{"compound": "thermally activated (plasma-free) ALD of TiN on TiN(100) exposing both N and Ti, exposures in the order TiCl4, H2, NH3", "system": "doses: 10 Pa for 2 s then 100 Pa for 10 s then 100 Pa for 10 s, with 5 s purges", "method": "a mean-field microkinetic model on RPBE//rev-vdW-DF2 (worse than guessing on published processes)", "remark": "this model missed its lab check; the model lacks some of a nitride's states, so a lack of growth may be false; no growth of TiN; that may be false, as this functional puts deposition too far uphill", "net N GPC at 100 °C [atoms/nm²]": 0.00, "net Ti GPC at 100 °C [atoms/nm²]": 0.00, "net N GPC at 200 °C [atoms/nm²]": 0.00, "net Ti GPC at 200 °C [atoms/nm²]": 0.00, "net N GPC at 300 °C [atoms/nm²]": 0.00, "net Ti GPC at 300 °C [atoms/nm²]": 0.00}